Ca3WO6(10-1) [P2_1/c]/ZnGa2O4(110) [Fd-3m] by r2SCAN+rVV10 with HSE06 band edges => valence-band edge of the film above that of the substrate -0.115 eV, conduction-band edge of the film above that of the substrate 0.0854 eV